DFT results

## alpha-aluminium oxide, V$_{\mathrm{Al}}$-Ga$_{\mathrm{Al}}$ pair, charge -3, atom: O with 3 Al at 1.76 to 1.85 Å, 2.1 Å from the defect
HSE06 ΔSCF on r²SCAN geometries results
remark: such values missed their lab check
O 1s binding energy shift with respect to the pristine bulk: -2.02 eV

## wurtzite ZnO (P63mc), Se on O's site, charge +2, atom: O with 1 Se at 1.94 Å and 3 Zn at 2.02 to 2.12 Å, 1.9 Å from the defect
r²SCAN ΔSCF results
remark: such values missed their lab check; less sure, as charge may have moved towards the hole
O 1s binding energy shift with respect to the pristine bulk: 1.71 eV
final-state term of the O 1s CLS (referenced to the defect-free bulk): -0.66 eV

## amorphous La$_{2}$O$_{3}$/amorphous SiO$_{2}$ heterostructure, O atom (bonded to 2 Si at 1.67 Å and 1 La at 2.76 Å; 2.5 Å into the amorphous SiO2 from the interface) in a stack
HSE06 ΔSCF results
remark: atoms' shifts narrowly missed their lab check; one small model of the interface; includes this model's interface dipole
O 1s CLS vs. mean BE inside a-La$_{2}$O$_{3}$: 4.36 eV

## monoclinic HfO$_{2}$(001) sandwiched between Ti$_{3}$AlC(001) electrodes, O atom (bonded to 3 Hf at 2.04 to 2.21 Å; 3.1 Å from the defect's centre; 4.3 Å into the monoclinic HfO2(001) from the electrode's outer plane) at Al on Hf's site (2.8 Å into the monoclinic HfO2(001) from the electrode's outer plane) in a stack
PBEsol ΔSCF on r²SCAN geometries results
remark: atoms' shifts narrowly missed their lab check; one small model of the interface; the stack's own moments are left out
O 1s chemical shift relative to the same atom in the absence of the defect: -0.30 eV
O 1s chemical shift due to initial-state effects, relative to the same atom in the defect-free system: -0.46 eV
core-hole screening contribution to the O 1s shift with respect to the same atom in the absence of the defect: 0.16 eV

## amorphous Al$_{2}$O$_{3}$ with an orthorhombic Hf$_{0.5}$Zr$_{0.5}$O$_{2}$(100) overlayer, O atom (bonded to 3 Al at 1.76 to 1.98 Å; 2.6 Å from the defect's centre; 2.0 Å into the amorphous Al2O3 from the interface) at interstitial H (charge +1; 1.5 Å into the amorphous Al2O3 from the interface) in a stack
r²SCAN ΔSCF on HSE06 geometries results
remark: atoms' shifts narrowly missed their lab check; one small model of the interface; the alloy is an ordered stand-in
O 1s chemical shift relative to the same atom in the absence of the defect: 0.25 eV

## In$_{2}$O$_{3}$ with an amorphous structure, hydroxyl's O at interstitial H (charge +1)
LAK ΔSCF on r²SCAN geometries results
remark: a learned potential made the glass; without the cell's charged background, about 0.2 eV higher per unit of positive charge; some sites aren't minima in HSE06; some sites include a lasting rearrangement of the glass
O 1s BE shift vs. the defect-free film's O mean (average of 16 sites): 1.78 eV
O 1s core-level shift (CLS) from the mean O 1s BE of the defect-free film, minimum across 16 sites: 1.06 eV
O 1s chemical shift with respect to the average O 1s binding energy in the defect-free film, highest of 16 sites: 2.54 eV
site-averaged O 1s CLS in 2-fold indium coordination (4 sites, site BE minus mean O BE in the defect-free film): 1.54 eV
site-averaged O 1s CLS in 3-fold indium coordination (11 sites, site BE minus mean O BE in the defect-free film): 1.87 eV

## amorphous HfO$_{2}$/amorphous InGaZn$_{4}$O$_{7}$ heterostructure, O atom (bonded to 1 Ga at 1.81 Å and 3 Zn at 2.02 to 2.07 Å; 6.9 Å into the amorphous InGaZn4O7 from the interface) in a stack
PBEsol ΔSCF on HSE06 geometries results
remark: atoms' shifts narrowly missed their lab check; one small model of the interface
O 1s CLS vs. mean BE inside a-InGaZn$_{4}$O$_{7}$: 0.51 eV
initial-state shift ΔE$_{B}$ of the O 1s level relative to its mean in the interior of the amorphous InGaZn$_{4}$O$_{7}$: 0.30 eV
final-state part of the O 1s CLS (vs. a-InGaZn$_{4}$O$_{7}$ interior mean): 0.21 eV

## a-InGaZnO (In:Ga:Zn = 1:2:1), O atom (neighbours In at 2.05 Å (which has 5 O), In at 2.09 Å (6 O), Zn at 2.10 Å (4 O), In at 2.56 Å (5 O); 2.44 Å from the defect) at interstitial H (charge -1; as H on metal; nearest metals Zn at 1.7 Å, In at 2.0 Å, In at 2.6 Å, Zn at 3.0 Å and Ga at 3.1 Å)
HSE06 ΔSCF on r²SCAN geometries results
remark: not checked against measurements; a learned potential made the glass; usually not the lowest form at this charge; without the cell's charged background, about 0.2 eV higher per unit of positive charge
O 1s core-level shift (CLS) from the mean O binding energy in the pristine film: -0.86 eV

## InGaZnO$_{4}$ with an amorphous structure, O atom (neighbours Ga at 1.83 Å (which has 4 O), Zn at 1.90 Å (4 O), In at 2.17 Å (5 O)), sample 4, generated by quenching, no defect introduced
LAK ΔSCF on r²SCAN geometries results
remark: not checked against measurements; a learned potential made the glass
O 1s core-level shift (CLS) from the mean O binding energy in the pristine film: 0.23 eV

## amorphous Al2O3 on amorphous SiO2, O atom (bonded to 3 Al at 1.76 to 1.92 Å; 2.5 Å from the defect's centre; 3.7 Å into the amorphous Al2O3 from the interface) at interstitial H (charge -1; 5.4 Å into the amorphous Al2O3 from the interface) in a stack
PBEsol ΔSCF on HSE06 geometries results
remark: atoms' shifts narrowly missed their lab check; one small model of the interface; includes a wider rearrangement of the stack; atoms move off their sites
O 1s chemical shift relative to the same atom in the absence of the defect: -1.30 eV
O 1s chemical shift due to initial-state effects, relative to the same atom in the defect-free system: -1.28 eV
core-hole screening contribution to the O 1s shift with respect to the same atom in the absence of the defect: -0.02 eV

## monoclinic zirconium oxide, Ge$_{\mathrm{Zr}}$ defect, charge -2, atom: O with 1 Ge at 1.96 Å and 2 Zr at 2.03 to 2.13 Å, 2.0 Å from the defect
HSE06 ΔSCF on r²SCAN geometries results
remark: such values missed their lab check
O 1s XPS chemical shift vs. the equivalent site in the defect-free crystal: -0.52 eV
O 1s XPS chemical shift vs. the mean of all oxygen sites in the defect-free crystal: -0.77 eV

## La-doped HfO$_{2}$/SiO$_{2}$ dielectric stack on the (001) surface of silicon, O atom (bonded to 3 Hf at 2.06 to 2.25 Å and 1 La at 2.49 Å; 2.5 Å into the amorphous HfO2 from the SiO2/HfO2 interface nearest the channel's lower face) in a stack
PBEsol ΔSCF on HSE06 geometries results
remark: atoms' shifts narrowly missed their lab check; one small model of the interface; includes this model's interface dipole
O 1s CLS (ref. mean BE inside a-SiO$_{2}$ on the upper channel surface): -1.91 eV
initial-state contribution to the O 1s core-level shift relative to the mean line position inside the amorphous SiO$_{2}$ on the upper face of the channel: -0.65 eV
core-hole relaxation part of the O 1s chemical shift with respect to the interior average of the amorphous SiO$_{2}$ on the channel's upper surface: -1.26 eV

## clean (110)-oriented NiAl surface, O atom (bonded to C; O-C 1.14 Å; one of 2 alike) of intact adsorbed Ni(CO)4, θ = 1.08 nm⁻²
r²SCAN ΔSCF on r²SCAN+rVV10 geometries results
remark: not checked against measurements; partly dissociated, with a bond stretched by over 18%; at best metastable, as a reacted form is lower
O 1s binding energy plus the adsorbate-free surface's work function minus the 1s binding energy of O bonded to C in gaseous Ni(CO)$_{4}$: -2.36 eV
O 1s binding-energy shift excluding final-state relaxation, relative to O bound to C in gaseous Ni(CO)$_{4}$ and aligned to the vacuum level by adding the adsorbate-free work function: 0.25 eV
O 1s BE shift due to final-state effects, referenced to O bound to C in Ni(CO)$_{4}$ vapor (WF of the adsorbate-free surface added to the BE): -2.61 eV

## amorphous HfO2 on amorphous InGa3Zn2O8, O atom (bonded to 2 Ga at 1.93 to 2.00 Å, 1 Zn at 1.97 Å and 1 In at 2.36 Å; 2.4 Å from the defect's centre; 4.7 Å into the amorphous InGa3Zn2O8 from the interface) at an O vacancy (charge 0; 4.1 Å into the amorphous InGa3Zn2O8 from the interface) in a stack
r²SCAN ΔSCF on HSE06 geometries results
remark: atoms' shifts narrowly missed their lab check; one small model of the interface; includes a wider rearrangement of the stack
ΔBE(O 1s) vs. the interior mean of defect-free amorphous InGa$_{3}$Zn$_{2}$O$_{8}$: 0.37 eV

## amorphous In-Ga-Zn oxide (In:Ga:Zn = 2:1:1), O atom (neighbours Zn at 1.87 Å (which has 4 O), Ga at 1.95 Å (5 O), Zn at 2.07 Å (4 O), In at 2.28 Å (5 O); 2.17 Å from the defect) at an O vacancy (charge +2; the missing O was bonded to 1 In, 1 Ga and 2 Zn; nearest metals Zn at 1.9 Å, Ga at 2.0 Å, In at 2.0 Å, Zn at 2.7 Å and Zn at 3.7 Å)
LAK ΔSCF on r²SCAN geometries results
remark: not checked against measurements; a learned potential made the glass; includes a lasting rearrangement of the glass; without the cell's charged background, about 0.2 eV higher per unit of positive charge
O 1s core-level shift (CLS) from the mean O binding energy in the pristine film: 0.31 eV

## Ru(0001), with a quarter layer of O in hcp hollows (2×2), O atom (bonded to C) of intact adsorbed CO2, coverage 0.99 per nm²
RPBE ΔSCF on r²SCAN+rVV10 geometries results
remark: not checked against measurements
O 1s binding energy plus the adsorbate-free surface's work function minus the 1s binding energy of O bonded to C in gaseous CO$_{2}$: -2.25 eV

## SiO2 on Si(001) (model 3), O atom (bonded to 2 Si at 1.60 to 1.64 Å with an angle of 149°; 3.0 Å from the defect's centre; 4.2 Å into the amorphous SiO2 from the interface) at interstitial H (charge -1; 4.5 Å into the amorphous SiO2 from the interface) in a stack
r²SCAN ΔSCF on HSE06 geometries results
remark: atoms' shifts narrowly missed their lab check; one small model of the interface
ΔBE(O 1s) vs. the interior mean of defect-free amorphous SiO$_{2}$: -1.11 eV

## amorphous In-Ga-Zn oxide (In:Ga:Zn = 2:1:2), O atom (neighbours In at 2.05 Å (which has 6 O), In at 2.14 Å (5 O), In at 2.17 Å (4 O); 2.58 Å from the defect) at an O vacancy holding two H (charge 0; as two H on metals; the missing O was bonded to 2 In and 2 Zn; nearest metals In at 2.2 Å, In at 2.2 Å, Zn at 2.6 Å, Zn at 3.1 Å and In at 3.7 Å)
HSE06 ΔSCF on r²SCAN geometries results
remark: not checked against measurements; a learned potential made the glass
O 1s core-level shift (CLS) from the mean O binding energy in the pristine film: -0.79 eV

## amorphous In-Zn-O with In:Zn = 1:2, O atom (of a hydroxyl; neighbours Zn at 1.95 Å (which has 4 O), Zn at 1.99 Å (4 O), Zn at 2.04 Å (4 O); H at 1.030 Å; 1.03 Å from the defect) at interstitial H (charge +1; as a hydroxyl; nearest metals Zn at 2.4 Å, Zn at 2.6 Å, Zn at 2.6 Å, Zn at 2.6 Å and Zn at 2.7 Å)
LAK ΔSCF on r²SCAN geometries results
remark: a learned potential made the glass; the structure isn't a minimum in HSE06; without the cell's charged background, about 0.2 eV higher per unit of positive charge
O 1s core-level shift (CLS) from the mean O binding energy in the pristine film: 1.46 eV

## CoSi$_{2}$(111) (bare, Si-Co-Si termination), O atom (bonded to H, and to Si and Co of the surface) of intact adsorbed OH, θ = 0.91 nm⁻²
r²SCAN ΔSCF on r²SCAN+rVV10 geometries results
remark: not checked against measurements
work-function-corrected O 1s binding energy shift vs. O with 2 bonded H neighbours in H$_{2}$O vapour (Φ of the adsorbate-free surface added): -2.64 eV
O 1s binding-energy shift excluding final-state relaxation, with the pre-adsorption surface work function added (reference: O bonded to 2 H in gas-phase H$_{2}$O): 2.04 eV
relaxation contribution to the O 1s chemical shift relative to O bonded to 2 H in the free H$_{2}$O molecule, after addition of the adsorbate-free substrate's work function: -4.68 eV

## amorphous In-Ga-Zn oxide (In:Ga:Zn = 1:3:2), O atom (neighbours Ga at 1.80 Å (which has 4 O), Ga at 1.82 Å (3 O), In at 2.16 Å (6 O); 2.61 Å from the defect) at an O vacancy holding one H (charge +1; as H on metal; the missing O was bonded to 1 In and 2 Ga; nearest metals Ga at 1.9 Å, Ga at 1.9 Å, In at 2.7 Å, Zn at 3.4 Å and In at 3.5 Å)
HSE06 ΔSCF on r²SCAN geometries results
remark: not checked against measurements; a learned potential made the glass; without the cell's charged background, about 0.2 eV higher per unit of positive charge
O 1s core-level shift (CLS) from the mean O binding energy in the pristine film: 0.32 eV

## amorphous Ga-Zn-O with Ga:Zn = 2:1, O atom (of a hydroxyl; neighbours Zn at 1.91 Å (which has 4 O), Zn at 1.95 Å (4 O), Zn at 2.07 Å (4 O); H at 1.017 Å; 1.02 Å from the defect) at interstitial H (charge +1; as a hydroxyl; nearest metals Zn at 2.2 Å, Zn at 2.4 Å, Zn at 2.5 Å, Ga at 2.7 Å and Zn at 2.9 Å)
LAK ΔSCF on r²SCAN geometries results
remark: a learned potential made the glass; without the cell's charged background, about 0.2 eV higher per unit of positive charge
O 1s core-level shift (CLS) from the mean O binding energy in the pristine film: 1.29 eV

## tetragonal rutile stannic oxide, Y$_{\mathrm{Sn}}$ defect, charge -1, atom: O with 2 Sn at 2.00 to 2.02 Å and 1 Y at 2.21 Å, 2.2 Å from the defect
PBEsol ΔSCF on r²SCAN geometries results
remark: such values missed their lab check
O 1s binding energy shift with respect to the pristine bulk: -0.86 eV

## Ru(0001)/a-Al$_{2}$O$_{3}$/Ru(0001), O atom (bonded to 2 Al at 1.76 to 1.79 Å and 1 Ru at 2.12 Å; 2.2 Å into the amorphous Al2O3 from the electrode's outer plane) in a stack
PBEsol ΔSCF on r²SCAN geometries results
remark: atoms' shifts narrowly missed their lab check; one small model of the interface; the stack has a lower, rebuilt form; the shift's zero is unsure by a few tenths of an eV
O 1s CLS vs. mean BE in a-Al$_{2}$O$_{3}$ at 3–5.5 Å from the metal: -1.10 eV
O 1s core-level shift in the initial-state approximation with respect to the mean line in the amorphous Al$_{2}$O$_{3}$ between 3 and 5.5 Å from the metal: -0.13 eV
core-hole screening contribution to the O 1s shift with respect to the average line in the amorphous Al$_{2}$O$_{3}$ between 3 and 5.5 Å from the metal: -0.97 eV

## zircon-type hafnium orthosilicate, La$_{\mathrm{Hf}}$ defect, charge -1, atom: O with 1 Si at 1.60 Å, 1 Hf at 2.14 Å and 1 La at 2.31 Å, 2.3 Å from the defect
HSE06 ΔSCF on r²SCAN geometries results
remark: such values missed their lab check
O 1s binding energy shift with respect to the pristine bulk: -0.72 eV

## amorphous Al$_{2}$O$_{3}$ layer between (110)-oriented molybdenum electrodes with an additional 6.2 oxygen atoms per square nanometre, O atom (bonded to 2 Al at 1.70 to 1.85 Å and 1 Mg at 1.98 Å; bonded to the added Mg; 3.3 Å into the amorphous Al2O3 from the electrode's outer plane) at Mg on Al's site (2.5 Å into the amorphous Al2O3 from the electrode's outer plane) in a stack
LAK ΔSCF on r²SCAN geometries results
remark: atoms' shifts narrowly missed their lab check; one small model of the interface; the stack has a lower, rebuilt form
O 1s chemical shift relative to the same atom in the absence of the defect: -0.80 eV

## a-InGaZnO (In:Ga:Zn = 3:1:1), O atom (neighbours Ga at 1.85 Å (which has 4 O), In at 2.10 Å (5 O), In at 2.19 Å (6 O)), sample 2, generated by quenching, no defect introduced
HSE06 ΔSCF on r²SCAN geometries results
remark: not checked against measurements; a learned potential made the glass
O 1s core-level shift (CLS) from the mean O binding energy in the pristine film: 0.33 eV

## SiO2 on the polar faces of 4H-SiC, O atom (bonded to 1 H at 1.03 Å and 2 Si at 1.74 to 1.82 Å; 2.8 Å from the defect's centre; 1.0 Å into the amorphous SiO2 from the interface at the Si face (0001) of 4H-SiC) at interstitial H (charge +1; 3.8 Å into the amorphous SiO2 from the interface at the Si face (0001) of 4H-SiC) in a stack
PBEsol ΔSCF on HSE06 geometries results
remark: atoms' shifts narrowly missed their lab check; one small model of the interface; a bond of the stack has broken
O 1s chemical shift relative to the same atom in the absence of the defect: 2.39 eV
O 1s chemical shift due to initial-state effects, relative to the same atom in the defect-free system: 2.19 eV
core-hole screening contribution to the O 1s shift with respect to the same atom in the absence of the defect: 0.20 eV

## amorphous In-Ga-O with In:Ga = 3:1, O atom (neighbours Ga at 1.82 Å (which has 4 O), In at 2.06 Å (5 O), In at 2.22 Å (6 O)), sample 4, generated by quenching, no defect introduced
HSE06 ΔSCF on r²SCAN geometries results
remark: not checked against measurements; a learned potential made the glass
O 1s core-level shift (CLS) from the mean O binding energy in the pristine film: 0.36 eV

## pristine (010) facet of Pnma NiSi (smallest lattice constant b), O atom (bonded to H and C, and to Si of the surface) of intact adsorbed MeOH, θ = 0.89 nm⁻²
r²SCAN ΔSCF on r²SCAN+rVV10 geometries results
remark: not checked against measurements; the thin slab distorts; the surface is metastable, as it has a lower form
core-level O 1s binding-energy shift (relative to O bonded to H and C in gaseous MeOH, after adding the adsorbate-free surface's work function): -0.30 eV
initial-state part of the O 1s shift (relative to O bonded to H and C in gaseous MeOH, after adding the adsorbate-free surface's work function): 3.44 eV
final-state (screening) part of the O 1s shift (relative to O bonded to H and C in gaseous MeOH, after adding the adsorbate-free surface's work function): -3.74 eV

## TiN(001)–amorphous HfO$_{2}$–TiN(001) junction with O added at an areal density of 5.2 nm⁻², O atom (bonded to 2 Ti at 1.85 to 2.08 Å and 1 Hf at 2.06 Å; 2.4 Å from the defect's centre; 1.5 Å outside the electrode's outer plane) at interstitial F (2.5 Å into the amorphous HfO2 from the electrode's outer plane) in a stack
PBEsol ΔSCF on r²SCAN geometries results
remark: atoms' shifts narrowly missed their lab check; one small model of the interface; the stack has a lower, rebuilt form; includes a wider rearrangement of the stack; atoms move off their sites; the shift's zero is unsure by a few tenths of an eV
O 1s core-level shift relative to the mean binding energy 3 to 5.5 Å from the metal in defect-free amorphous HfO$_{2}$: -0.69 eV
initial-state binding-energy shift ΔE$_{init}$ of O 1s w.r.t. the site average in pristine a-HfO$_{2}$ at a distance of 3 to 5.5 Å from the metal: 0.14 eV
final-state contribution to the O 1s core-level shift relative to the average line 3 to 5.5 Å from the metal in defect-free amorphous HfO$_{2}$: -0.83 eV

## rock-salt magnesia, O$_{\mathrm{i}}$ defect, charge 0, atom: O with 6 Mg at 2.05 to 2.17 Å and 1 O at 2.53 Å, 3.7 Å from the defect
PBEsol ΔSCF on r²SCAN geometries results
remark: such values missed their lab check
O 1s binding energy shift with respect to the pristine bulk: -0.22 eV